compound	system	functional	remark	shortest bond from adsorbate S to surface Si [Å]	largest S-H bond length change, adsorbed minus free molecule [Å]
adsorption structure of H2S on dehydrated a-SiO2 bearing 1.4 free OH nm⁻² and strained, surface-exposed silicon atoms	intact molecule, surface coverage 0.69 nm^-2	r2SCAN+rVV10	one small patch, and a learned potential made the glass; the surface is metastable, as it has a lower form	2.41	0.004
EtSH adsorbed on bare Si(100), with buckled dimers (p(2×2))	intact molecule, surface coverage 0.85 nm^-2	r2SCAN+rVV10	at best metastable, as a reacted form is lower in r2SCAN+rVV10	2.31	0.029